At the r2SCAN meta-GGA level, an O atom (bonded to 3 In and 1 Zn; 3.97 Å from the defect) at interstitial H (charge -1; as a hydroxyl; nearest metals Ga at 2.4 Å, Zn at 2.5 Å, Zn at 2.5 Å, In at 2.5 Å and Zn at 2.6 Å) in amorphous InGaZnO_x (In/Ga/Zn molar ratio 2/1/3) (remark: such values missed their lab check; a learned potential made the glass; it may ionize in a larger cell; metals trap two of the electrons, and in HSE06 such forms are almost never as stable as charge +1; includes a lasting rearrangement of the glass) shows a quadrupole coupling C_Q of ¹⁷O of 1.93 MHz and a field-gradient asymmetry η of 0.61. According to r2SCAN meta-GGA, an O atom (of a hydroxyl; neighbours Ga at 1.89 Å (which has 4 O), In at 2.16 Å (6 O); H at 1.010 Å; 1.01 Å from the defect) at interstitial H (charge -1; as a hydroxyl; nearest metals Ga at 2.4 Å, Ga at 2.5 Å, In at 2.6 Å, Zn at 3.0 Å and In at 3.1 Å) in amorphous In-Ga-Zn oxide (In:Ga:Zn = 5:1:3) (remark: such values missed their lab check; a learned potential made the glass; it may ionize in a larger cell; metals trap two of the electrons, and in HSE06 such forms are almost never as stable as charge +1; includes a lasting rearrangement of the glass; the sign means little, as η is near 1) has a quadrupole coupling C_Q of ¹⁷O of 5.00 MHz and a field-gradient asymmetry η of 0.82. At the r2SCAN meta-GGA level, an O atom (bonded to 1 In and 3 Zn at 1.96 to 2.24 Å) in amorphous In-Ga-Zn oxide (In:Ga:Zn = 1:1:4) (defect-free, quenched sample 3) (remark: such values missed their lab check; a learned potential made the glass) shows a quadrupole coupling C_Q of ¹⁷O of -2.16 MHz and a field-gradient asymmetry η of 0.38. At the HSE06 on r2SCAN geometries level, an O atom (bonded to 2 In, 1 Ga and 1 Zn at 1.87 to 2.27 Å) in low-density a-InGaZnO4 (ρ = 5.24 g/cm³) (pristine structure from quench run 4) (remark: such values missed their lab check; a learned potential made the glass) shows a quadrupole coupling C_Q of ¹⁷O of -3.13 MHz.